First-principles data

## rhombohedral La2O6PbSn (No. 148), +2% biaxial strain in the (0001) plane
PBEsol results
atomic volume: 16.3 A^3/atom